Computed values

1. c-elemental silicon, Nb at an interstitial site, charge state +1, S = 1, approximately C_3v symmetry: PBEsol on HSE06 geometries (remark: sensitive to the k-mesh) net unpaired spin on all niobium atoms combined 0.40 electrons, net unpaired spin on all silicon atoms combined 1.60 electrons
2. alpha-quartz SiO2 [P3221], Nb on Si's site, charge -1, spin 1, about C2 symmetry: HSE06 net unpaired spin on all niobium atoms combined 1.55 electrons, net unpaired spin on all oxygen atoms combined 0.42 electrons, net unpaired spin on all silicon atoms combined 0.02 electrons